Ag$_8$Al (I4/mmm, No. 139), +3% equibiaxial strain in (110), other strain components zero; rev-vdW-DF2; mean density of states in a window of roughly ±0.2 eV centred on E$_F$ 0.286 states/eV per atom
Y$_3$Ni$_2$CuAl$_3$ (P-62m, No. 189); r2SCAN; phonon-limited basal-plane resistivity at 300 K 45.19 μΩ-cm; phonon-induced electrical resistivity in the c direction at 300 K 17.64 μΩ-cm; λ$_{ep}$ 0.427; electron mean free path λ (300 K) 4.871 nm
Ba$_2$LuZrO$_6$ (C2/m, No. 12); PBEsol; ρ$_{calc}$ 7.031 g/cm^3; nearest-neighbor distance averaged over all atoms 2.217 Å; length of lattice vector a 10.33 Å; cell length b 5.956 Å; unit-cell parameter c 6.001 Å; cell angle beta (conventional cell) 125.5 °
NbCoGe (P4/nmm, No. 129); MACE-MPA-0 (machine-learned potential); Voigt–Reuss–Hill shear modulus 57.35 GPa; Young's modulus E in the Hill approximation 156.1 GPa; C11 243.2 GPa; C12 119.8 GPa; C13 179.9 GPa; C33 278.4 GPa
Zn$_2$Cd$_2$STe$_3$ (C2, No. 5); rev-vdW-DF2 (remark: doubtful: it includes the strain energy of another functional's geometry); formation energy per atom -0.48 eV/atom
NaAgH3 (I4/mmm); HSE06; C33 54.50 GPa; C44 22.90 GPa; ν$_H$ 0.280; longitudinal sound speed in the polycrystalline material 3.969 km s⁻¹; shear sound speed (polycrystalline) 2.195 km s⁻¹; Θ$_D$ (elastic) 329.6 K
Li$_2$ScTlS$_2$Se$_2$ (P1, No. 1), -2.25% [010] uniaxial strain; GW (G0W0 from r²SCAN); calculated bandgap 3.03 eV
Ta$_2$V (I4/mmm, No. 139); MS-PBEl; mean density of states in a window of roughly ±0.2 eV centred on E$_F$ 1.514 states/eV per atom; average Fermi velocity 4.009 10⁵ m/s
Al$_4$N$_3$P (P3m1, No. 156); LDA; atomic volume 12.1 Å³ per atom
InFBrI (R3m); DD-PBE0; calculated minimum direct band gap 1.988 eV
ordered Ge$_{0.6875}$Sn$_{0.3125}$ (P3m1, No. 156); PET-MAD-S 1.6 (machine-learned potential); formation energy per atom 0.09 eV/atom
Ca$_2$LaNi (P4mm, No. 99); r²SCAN+rVV10; mean density of states in a window of roughly ±0.2 eV centred on E$_F$ 0.889 states/eV per atom; average Fermi velocity 2.805 10⁵ m/s
Co2FeAl (Fm-3m), -3.6% uniaxial strain along [001]; HSE06; net magnetization 1.26 μB/atom [measured: unstrained Co2FeAl (Heusler, Fm-3m): saturation moment per atom = 1.3 μB]
InGaSe2 (R-3m); vdW-DF-C09; atomic volume 23.9 Å³ per atom
Ti$_4$AuAg (P4/mmm, No. 123); EAM (force field) (remark: doubtful: it relaxed to a cell whose proportions differ from the given one's by over 8%); atomic volume 18.0 Å³ per atom
HgSbO2F (P21/m); DD-r²SCANH+SOC; calculated bandgap 2.65 eV
CaPtAgGe$_2$ (I-4m2, No. 119); r2SCAN; bulk elastic modulus 93 GPa
Rb$_2$SeO$_2$F$_4$ (I4/mmm, No. 139); r²SCAN+D3(BJ) (remark: doubtful); hole effective mass (harmonic mean over directions) 5.694 m₀
Cd$_6$Se$_2$TeS$_3$ (P1, No. 1); PET-MAD-S 1.6 (machine-learned potential); Voigt–Reuss–Hill shear modulus 14.86 GPa; Young's modulus E in the Hill approximation 40.64 GPa; ν$_H$ 0.368; longitudinal sound speed in the polycrystalline material 3.687 km s⁻¹; shear sound speed (polycrystalline) 1.686 km s⁻¹; Θ$_D$ (elastic) 186.4 K
BaAlSiN3 (P21); HSE06; calculated minimum direct band gap 4.375 eV
Cu$_2$CdSnSe$_3$S (Cm, No. 8); r2SCAN; length of lattice vector a 8.172 Å; cell length b 8.183 Å; unit-cell parameter c 6.964 Å; ρ$_{calc}$ 5.501 g/cm^3; nearest-neighbor distance averaged over all atoms 2.396 Å; cell angle beta (conventional cell) 125.6 °
RbScS2O8 (P-3m1); LDA; electron band mass 1.07 m₀
Rb$_2$TlInO$_4$ (P2/m, No. 10); r²SCAN+D3(BJ)-ATM (remark: doubtful); hole effective mass (harmonic mean over directions) 1.239 m₀
Mg$_2$Co$_3$Ga (R-3m, No. 166), +2% equibiaxial strain in (0001), other strain components zero; HSE06; calculated bandgap 0.00 eV